DFT results

L12 Pt3Sn (Pm-3m, No. 221), +1% biaxial strain in the (001) plane by PBEsol => mean density of states in a window of roughly ±0.2 eV centred on EF 0.289 states/eV per atom, average vF 3.238 10⁵ m/s, ħω_p (directional average) 2.306 eV, Drude ħω_p (ab-plane component) 2.201 eV, ωp ∥ c 2.502 eV, ρ × λ (directional average) 33.14 10⁻¹⁶ Ω m²
GaAlSb2 (P-4m2, No. 115) by PBEsol => me* 0.04 m_0